Calculated properties

Compound & Symmetry & Functional & Remark & Alloy formation enthalpy from the I4/mmm parent compounds LiS and NaS [meV atom⁻¹] \\
\hline
NaLi₃S₄ & C222 & DFT-PBEsol & doubtful: the cell and its end members may not have kept one structure & 16.75 \\